DFT results

GeRuS in Pmn2₁ by r2SCAN meta-GGA → hole mass parallel to the c-axis 0.65 m_0, m*h,a 1.6 m_0, mh* along b 1.8 m_0
RbSnICl₂ in P2₁/m by r²SCAN+rVV10 → m*h,a 0.19 m_0, mh* along b 10 m_0, hole effective mass perpendicular to the ab plane 34 m_0
Ag3TeS3I in R3m by r²SCAN+rVV10 → effective mass of holes in the a–b plane 4.4 m_0, hole mass parallel to the c-axis 4.9 m_0
Li2Cu2IrO6 in C2/m by r2SCAN meta-GGA → mh* along b 1.5 m_0, hole effective mass at 10° from the normal to the ab plane 4.7 m_0, m* of holes at 10° from the a-axis 5.9 m_0
Cu₂ZnSiTe₂S₂ in C2 by r2SCAN meta-GGA → hole effective mass at 29° from the normal to the ab plane 0.78 m_0, mh* along b 0.94 m_0, m* of holes at 29° from the a-axis 1.5 m_0
CuSc₂B₄O₁₀ in P2₁/c by r2SCAN meta-GGA → mh* along b 48 m_0
cesium potassium copper antimonide (CsKCuSb) in Cmcm by r²SCAN+rVV10 → hole mass parallel to the c-axis 0.62 m_0, m*h,a 0.71 m_0, mh* along b 1.4 m_0
cerium iron chloride (CeFeCl₆) in C2/m by r²SCAN+U+rVV10 → mh* at 3° from [101] 46 m_0
cesium sodium plutonium oxide (Cs₃NaPu₂O₉) in P3̄m1 by r2SCAN meta-GGA → effective mass of holes in the a–b plane 3.8 m_0, hole mass parallel to the c-axis 3.9 m_0
potassium copper chloride (KCuCl₂) in R3̄m by r²SCAN+rVV10 → effective mass of holes in the a–b plane 26 m_0, hole mass parallel to the c-axis 6.9 m_0
manganese chromate in C2/m by r²SCAN+U → mh* at 25° from [101] 2.1 m_0, mh* along b 2.7 m_0
BiSb₃S₆ in P2₁/m by r²SCAN+rVV10 → mh* along b 1.4 m_0, hole effective mass at 7° from the normal to the ab plane 1.7 m_0, m* of holes at 7° from the a-axis 3.8 m_0
C₃₀H₂₄MnN₄O₈ in P1̄ by r²SCAN+rVV10 → mh* along [011] 16 m_0
cesium chromium tin selenide (CsCrSnSe₄) in Pm by r²SCAN+rVV10 → mh* along b 0.63 m_0, m*h,a 0.77 m_0
thallium protactinium fluoride (TlPaF₆) in R3̄m by r2SCAN meta-GGA → effective mass of holes in the a–b plane 0.82 m_0, hole mass parallel to the c-axis 1.6 m_0
Li₂BaGeSe₃S in Cm by r²SCAN+rVV10 → mh* at 12° from [101] 0.68 m_0, mh* along b 0.71 m_0, mh* at 7° from [101̄] 1.7 m_0
IrPTe in Pca2₁ by r2SCAN meta-GGA → m*h,a 0.38 m_0, mh* along b 0.56 m_0, hole mass parallel to the c-axis 0.89 m_0
As₂Te₃O₁₁ in P1̄ by r²SCAN+rVV10 → mh* at 19° from [110] 1.6 m_0, mh at 19° to the (100) plane normal 2.1 m_0, hole effective mass at 16° from the normal to the ab plane 6.4 m_0
KV(HPO₃)₂ in Cmc2₁ by r²SCAN+U → mh* along b 2.1 m_0, m*h,a 2.6 m_0
C₁₂H₁₇NO₃ in P1̄ by r²SCAN+rVV10 → mh at 7° to the (100) plane normal 8.6 m_0, hole effective mass at 16° from the normal to the ab plane 22 m_0
C₁₆H₁₆ClNO₃S in P2₁ by r²SCAN+rVV10 → m*h,a 6.0 m_0, hole effective mass perpendicular to the ab plane 16 m_0
sodium vanadium nitride (NaVN₂) in I4̄2d by r2SCAN meta-GGA → effective mass of holes in the a–b plane 1.7 m_0, hole mass parallel to the c-axis 2.8 m_0
potassium dysprosium yttrium sulfide (K₃DyY₂S₆) in C2/m by r²SCAN+rVV10 → mh* along b 0.65 m_0, m*h,a 0.65 m_0, hole effective mass perpendicular to the ab plane 3.8 m_0
C12H8CoN4 in C2/c by r²SCAN+rVV10 → m*h,a 0.90 m_0, mh* along b 13 m_0, hole effective mass perpendicular to the ab plane 16 m_0
titanium tungsten oxide (Ti₂WO₆) in C2/m by r²SCAN+U → mh at 32° to the (100) plane normal 0.54 m_0, mh* along b 1.1 m_0, hole eff. mass (32° from c) 1.2 m_0
NaInGeS4 in Cmcm by r²SCAN+rVV10 → hole mass parallel to the c-axis 1.1 m_0, m*h,a 1.2 m_0, mh* along b 12 m_0
C₅H₉N₉O₂S in P1̄ by r²SCAN+rVV10 → m*h,a 2.0 m_0, hole eff. mass (7° from c) 15 m_0
Li₂Se₂O₇ in Pnma by r2SCAN meta-GGA → mh* along b 3.6 m_0, hole mass parallel to the c-axis 17 m_0, m*h,a 21 m_0
rubidium chromium neptunium selenide (Rb₃Cr₂NpSe₆) in C2/m by r²SCAN+rVV10 → mh at 8° to the (100) plane normal 3.6 m_0, mh* along b 5.3 m_0, hole eff. mass (8° from c) 5.5 m_0
C₃H₆O₂ in Pnma by r²SCAN+rVV10 → hole mass parallel to the c-axis 2.1 m_0, m*h,a 15 m_0, mh* along b 25 m_0
potassium scandium molybdate in P3̄m1 by r2SCAN meta-GGA → effective mass of holes in the a–b plane 2.8 m_0, hole mass parallel to the c-axis 7.6 m_0
MnPaAsO₆ in P3̄1c by r²SCAN+U → effective mass of holes in the a–b plane 2.2 m_0, hole mass parallel to the c-axis 28 m_0